PBE0-D3(BJ) run on gaseous GaH3(py), py: pyridine finished: Ga-H internuclear separation (center-ligand) = 1.569 Å, Ga-N internuclear separation (center-ligand) = 2.117 Å, intrinsic atomic orbital charge on the central Ga = 0.28 e, Q_Bader of the central Ga = 1.21 e
CCSD(T)//ωB97X-D3(BJ) run on gas-phase dissociative ionization e⁻ + AlH(NMe2) → AlH⁺ + NMe2 + 2 e⁻ (remark: not checked against measurements) finished: thermodynamic threshold (T = 0 K) = 10.80 eV
PBE0-D3(BJ)//ωB97X-D3(BJ) run on dipolar dissociation (DD) channel e⁻ + BH2(OH) → [OH]⁻ + [BH2]⁺ + e⁻ (gas phase) (remark: not checked against measurements) finished: thermodynamic threshold (T = 0 K) = 13.19 eV
HISS run on F on O's site in amorphous In-Ga-Zn oxide (In:Ga:Zn = 1:2:1), at an O site originally bonded to Ga at 1.95 Å, Ga at 1.98 Å, Zn at 2.03 Å, In at 2.16 Å (remark: a learned potential made the glass; not checked against measurements; one site in one model; the ion has left its site, so it's more like an interstitial near a neutral vacancy; includes a lasting rearrangement of the glass) finished: Ec − ε(-1/+1) = -0.47 eV
HISS run on β-Ga2O3, silver substituting for gallium (AgGa), Ga site surrounded by 6 O atoms averaging 2.00 Å away, m_tot(q = -1) = 1 μB, m_tot(q = -2) = 0 μB (remark: the host also self-traps holes; such values missed their lab check) finished: photon energy of vertical emission on hole capture at charge -2, if radiative = 2.62 eV
r²SCAN run on wurtzite-structure Al0.83Sc0.17N with 12.5% of its cation sites occupied by Y, zero stress, one Al34Sc8Y6N48 SQS supercell, best unconstrained minimum-energy path found for switching 48 f.u. (remark: not checked against measurements) finished: energy barrier for polarization reversal = 42.6 meV per formula unit
RPBE at r2SCAN's lattice run on InGaZnO4 (P2/m), Li on Zn's site next to interstitial H, Ga and Zn ordered in rows, charge 0, C1 symmetry, local vibrational mode: the 3rd highest of 3, a bend or wag of H across its bond to O finished: ω_harm = 1061 cm^-1
r2SCAN+rVV10 run on (0001) surface of fluorinated α-Al2O3, 15.3 bridging fluorine atoms per nm², with a further 4.4 HF per nm² adsorbed, reaction HF(g) → HF(surface, split or whole), 1.37 nm² supercell (remark: not checked against measurements; a rebuilt layer, which a real surface needn't reach) finished: average reaction energy from zero to this coverage = -0.67 eV, average ΔE of reaction over the coverage range from 2.9 per nm² to the present coverage = -0.73 eV
HSE06 + a hydrogenic model with r2SCAN's band mass run on α-Ge, aluminum at a substitutional site (AlGe) (remark: an unsure finite-size correction; spin-orbit coupling matters here, and is left out; this method missed its lab check) finished: ε(-1/0) − Ev = 0.01 eV, Ec − ε(-1/0) = 0.75 eV; vs experiment: Ge (Fd-3m): defect level above the valence band 0.011 eV (for Al, acceptor); Ge (diamond, Fd-3m): defect level above the valence band 0.01 eV (for Al, acceptor)
one-shot HSE06 on r2SCAN+rVV10 orbitals and geometries run on freestanding (10-10)-oriented film of wurtzite ZnO (P63mc, 6 cation layers thick), double-sided adsorption, 2 H2O per side per (2×1) cell of 34 Å² (remark: not checked against measurements; sensitive to the arrangement of H; the k-mesh can miss a band edge) finished: Eea relative to the bulk conduction-band edge (mean of both sides) = 4.25 eV
ωB97M-V//ωB97X-D3(BJ) run on the gas-phase dissociation Ge(vinyl)3⁺ → Ge(vinyl)2 + C2H3⁺ (remark: not checked against measurements) finished: fragmentation energy at 0 K = 4.60 eV
RPBE ΔSCF on r2SCAN+rVV10 geometries run on pristine RuAl (110) facet, F atom (bonded to Mo, and to Ru of the surface) of intact adsorbed MoF6, areal coverage of 1.00 per square nanometer (remark: not checked against measurements; partly dissociated, with a bond stretched by over 18%; at best metastable, as a reacted form is lower) finished: F 1s CLS vs. Mo-bonded F in gas-phase MoF6 (WF of the adsorbate-free surface added) = -4.04 eV
harmonic transition-state theory on RPBE//rev-vdW-DF2 run on *AlH(CH3)I → *Al(CH3)I + *H on theta-CuAl2(001) (Al-terminated) finished: log10 k_fwd (s⁻¹) at 200 °C = 8.4, log10 k_fwd (s⁻¹) at 300 °C = 9.2, log10 k_fwd (s⁻¹) at 400 °C = 9.9, log10 of the reverse rate constant in s⁻¹ at 300 °C, per site at unit coverages = 10.3, log10 of the reactive sticking probability at 300 °C = 0.0
optB88-vdW//rev-vdW-DF2 run on SiHF3 adsorbed on Rh(211) (remark: the same calculation in rev-vdW-DF2 missed its lab check on binding energies; some starts fell apart, so it may be short-lived) finished: adsorption Gibbs free energy ΔG_ads(T, p) at T = 200 °C and p = 10 Pa, harmonic approximation = 0.79 eV, adsorption Gibbs free energy ΔG_ads(T, p) at T = 300 °C and p = 10 Pa, harmonic approximation = 1.00 eV, adsorption Gibbs free energy ΔG_ads(T, p) at T = 400 °C and p = 10 Pa, harmonic approximation = 1.21 eV
ωB97M-V//PBE0-D3(BJ) run on gas-phase reaction [Be(NEt2)2]2 → 2 Be(NEt2)2 (remark: not checked against measurements) finished: ΔH_diss(298 K) = 207.9 kJ mol⁻¹, ΔG_rxn at 298 K and 1 bar = 131 kJ mol⁻¹, ΔG_rxn at 500 K and 1 bar = 79 kJ mol⁻¹, ΔG_rxn at 700 K and 1 bar = 28 kJ mol⁻¹
B3LYP-D4/C-PCM run on the second intermediate in the aqueous cleavage of the Si-O bond of Si(OH)3-OGe(OH)3 (a cluster model of SiGe's oxide) by HF with H3O⁺, 3 further explicit waters, etchant at 1 mol/L, its parts already together, associative path; at this point: adduct finished: Si-O bond distance (bond to the leaving group) = 1.870 Å, d(Si–F) of the new bond = 1.688 Å, bond angle between the newly attached and departing groups = 177 degrees
GGA-PBEsol run on non-polar orthorhombic (Pbcn) HfO2 with uncompensated vacancies on 1.56% of the O sites, clamped to the polar phase's (001) plane at -2% biaxial strain, in its own lowest orientation, Hf32O63 cell (remark: not checked against measurements) finished: relative energy with respect to the ferroelectric Pca2_1 film = 45.6 meV per formula unit
RPBE run on a single Ru adatom on Cu(100) with Au in a quarter of its top layer (remark: not checked against measurements; the adatom is metastable, as it's lower once it enters or rearranges the surface; the added element's arrangement is assumed) finished: adatom migration barrier for hopping in the most favourable direction = 0.651 eV, surface exchange barrier = 0.340 eV
CCSD(T)//ωB97X-D3(BJ) run on formation of the GaF⁺/F⁻ ion pair in electron collisions with free GaF2 molecules (remark: not checked against measurements) finished: thermodynamic threshold (T = 0 K) = 10.17 eV
r²SCAN run on adatom of titanium on the C54 TiSi2(111) surface that ends in a plane of silicon, ideal cut, with a the shortest axis and c the longest (remark: not checked against measurements; a lower path may exist; uses lower magnetic states in which it wasn't relaxed; another, rearranged cut of this plane is lower; the path runs obliquely to this direction) finished: Vineyard prefactor for hopping along [-110] = 13 THz, modulus of the imaginary normal-mode frequency at the saddle-point configuration, jump along [-110] = 2.3 THz
r2SCAN (VASP) run on Au (Fm-3m), In substituting for Au at an intrinsic stacking fault (ISF) on (111), bulk site taken as the zero of energy (remark: not checked against measurements) finished: segregation energy in a hexagonally stacked layer 1.2 Å from the fault centre = -0.065 eV, E_site at d = 3.6 Å from the fault center (cubic layer) = -0.030 eV, E_site at d = 6.0 Å from the fault center (cubic layer) = -0.005 eV, E_site at d = 10.7 Å from the fault center (cubic layer) = 0.001 eV
r²SCAN run on P63mc 4H-SiC with 2.08% P occupancy of the C sublattice (1.0×10²¹ cm⁻³), ordered neutral h-site dopants, 4 Si neighbors, undoped-host lattice (r2SCAN), site sym. 3m, w/o SOC (remark: not checked against measurements; another form is close in energy, and other methods may prefer it) finished: band velocity renormalization v/v_undoped at the Fermi surface (corrected for Brillouin-zone folding) = 0.97, band-unfolding weight on the Fermi surface = 97 %, P contribution to the band at the Fermi level = 2.7 %, projection of the pristine host band onto the atom the dopant replaces, at the Fermi surface = 0.4 %
B3LYP-D4/C-PCM run on fifth transition state in the aqueous cleavage of the Ti-O bond of Ti(OH)2F-OTi(OH)3 (a cluster model of TiO2) by H2O2 (keeping its O-O bond), 3 further explicit waters, etchant at 1 mol/L, a path on which the metal first binds the new group; at this point: Ti-O breaks finished: Ti-O bond distance (bond to the leaving group) = 2.832 Å, imaginary frequency (absolute value) = 82 cm^-1
r2SCAN ΔSCF run on amorphous In2O3, In atom (with a share of the trapped electrons; neighbours O at 2.10, 2.12, 2.18 and 2.30 Å; nearest metal In at 2.87 Å; 5.38 Å from the defect) at interstitial H (charge -1; as a hydroxyl; nearest metals In at 2.6 Å, In at 2.7 Å, In at 3.0 Å, In at 3.1 Å and In at 3.2 Å) (remark: not checked against measurements; a learned potential made the glass; it may ionize in a larger cell; metals trap two of the electrons, and in HSE06 such forms are almost never as stable as charge +1; includes a lasting rearrangement of the glass; without the cell's charged background, about 0.2 eV higher per unit of positive charge) finished: XPS chemical shift ΔEb of the In 3d level relative to its mean in the defect-free film = -0.36 eV
HSE run on tetragonal BaTiO3, arsenic at an interstitial site (As_i) (remark: the perfect host is probably unstable at 0 K; a lower state may be missing; an unsure finite-size correction; a charge may not be stable; the host's gap is unsure; this method missed its lab check) finished: ε(+4/+5) − Ev = 1.11 eV, Ec − ε(+4/+5) = 2.26 eV
HSE06-D3(BJ)//r2SCAN+rVV10 run on clean AlN(11-20), reaction SiH4(g) → SiH3* + H* (dissociative adsorption; SiH3 goes to the N atom and H to the Al atom) at two bonded surface atoms (bare Al and bare N), 1.07 nm² cell (remark: not checked against measurements) finished: energy of adsorption before reaction, with negative values for bound states = -1.04 eV, reaction energy from separated reactants to product = -1.92 eV
r²SCAN run on amorphous mixed oxide of indium, gallium and zinc in the atomic proportions 4:2:3, In atom (bonded to 6 O at 2.10 to 2.32 Å) (the lower in coupling of 2 such), pristine structure from quench run 5 (remark: such values missed their lab check, which had only other elements; a learned potential made the glass) finished: ¹¹⁵In nuclear quadrupole coupling constant (C_Q) = -195 MHz, electric field gradient asymmetry parameter = 0.82
GGA-PBEsol run on vacancy-compensated Ni-doped Pca2₁ Hf0.5Zr0.5O2, Ni on 6.25% of cation sites and vacancies on 3.12% of O sites, fully relaxed (zero stress), one Hf15Zr15Ni2O62 SQS realization, single ferroelectric domain, Voigt axes 1 ∥ long lattice vector and 3 ∥ P counted from fluorite (remark: not checked against measurements) finished: piezoelectric constant e33 = -0.85 C/m2, piezoelectric constant e31 = -0.82 C/m2, piezoelectric constant e32 = -1.15 C/m2, piezoelectric constant e15 = -0.06 C/m2, piezoelectric constant e24 = 0.70 C/m2
HSE run on V_O near the interfaces of a HfO2/SiO2 bilayer on Si(001), amorphous HfO2 side of the first SiO2/HfO2 boundary, interface 2, depth 1.1 Å, site coordinated to 3 Hf (remark: one site in one model; a metastable level; not converged with the cell's size; a lower structure may be missing; this method missed its lab check; includes rebonding) finished: mass-weighted structural difference between the equilibrium geometries in charge states +2 and +1 = 13.6 amu^½ Å
ωB97M-V//ωB97X-D3(BJ) run on gaseous IrCp(C2H4), name: (cyclopentadienyl)(ethylene)iridium finished: weight of C-centered 2p orbitals in the vertical-ionization hole orbital = 56 %, weight of Ir-centered 5d orbitals in the vertical-ionization hole orbital = 39 %, RMS radius of the vertically ionized orbital = 1.9 Å
scalar-relativistic r2SCAN run on single gas-phase pair of neutral Na and La atoms, lowest-lying state found, unrestricted orbitals finished: twice the total spin projection (2S_z) at 1.1 Å = 4, twice the total spin projection (2S_z) at 1.3 Å = 2, twice the total spin projection (2S_z) at 1.8 Å = 2, twice the total spin projection (2S_z) at 2 Å = 2, twice the total spin projection (2S_z) at 2.2 Å = 2, twice the total spin projection (2S_z) at 2.8 Å = 2
r2SCAN+rVV10 run on a-SiC:H with 42 at.% H (modeled as Si40C44H60), one H2 molecule, at one cell's bottleneck, in a ring of 9 Si and 9 C atoms, centred 1.65 Å from the nearest atom of the undisturbed glass, closest contact H to H 1.85 Å, at the transition state (remark: the glass is a bond-switching model) finished: net AIM charge on the molecule = -0.03 e, intramolecular bond distance = 0.739 Å, largest single-atom displacement of the glass network = 0.46 Å, energy cost of deforming the glass = 0.22 eV